trigonal Br6CdCrK in P312, trigonal, (0001) plane strained biaxially by +1% by SCAN → net magnetic moment 0.33 μB per atom